When cubic elemental tantalum (Ta) (space group No. 229) (relaxed [111] tensile loading at a fixed hydrostatic pressure of 4 GPa, with the pressurized crystal as the stress and strain reference) is calculated with r²SCAN (remark: the structure may change to another form before the highest stress; past the first instability in r2SCAN), the transverse strain ε⊥ orthogonal to [1-10] and the load under an applied tensile strain of 22.5% is -6.2 %, the transverse strain ε⊥ orthogonal to [1-10] and the load under an applied tensile strain of 25% is -6.7 %, the transverse strain ε⊥ orthogonal to [1-10] and the load under an applied tensile strain of 27.5% is -7.1 %, the transverse strain ε⊥ orthogonal to [1-10] and the load under an applied tensile strain of 30% is -7.5 %, the transverse strain ε⊥ orthogonal to [1-10] and the load under an applied tensile strain of 32.5% is -8.0 % and the transverse strain ε⊥ orthogonal to [1-10] and the load under an applied tensile strain of 35% is -8.4 %.
When cubic copper (Cu) (space group No. 225) (under [110] uniaxial compressive stress) is calculated with r²SCAN (remark: past the first instability in r2SCAN), the ε_trans (⊥ load, ⊥ [001]) at ε_axial = −8% is -0.7 %, the ε_trans (⊥ load, ⊥ [001]) at ε_axial = −10% is -1.0 %, the ε_trans (⊥ load, ⊥ [001]) at ε_axial = −12% is -0.9 %, the ε_trans (⊥ load, ⊥ [001]) at ε_axial = −14% is -1.0 %, the ε_trans (⊥ load, ⊥ [001]) at ε_axial = −16% is -0.7 % and the ε_trans (⊥ load, ⊥ [001]) at ε_axial = −18% is -0.7 %.